First-principles data

- SiBr2(CH3)2 adsorbed on W(110): rev-vdW-DF2 shortest Br–W bond length between adsorbate and surface 2.82 Å, max. C-Si bond length (adsorbate) 1.86 Å, r(Si–Br) within the adsorbate 2.29 Å